A S-on-O substitution (S(O)) in rutile tin(IV) oxide in P42/mnm, no. 136 (charge +1, spin 1/2, about C2v symmetry, nucleus: Sn with 5 O at 1.91 to 2.08 Å and 1 S at 2.36 Å, 2.36 Å from the atom with the most spin) was studied in DD-PBE0 on HSE06 geometries (remark: this charge is never the stable one; the isotropic part lacks core polarization), where its isotropic component of the tin-119 hyperfine tensor equals 109 MHz and its A_dip(¹¹⁹Sn) (A∥ = A_iso + 2A_dip) equals 3.93 MHz.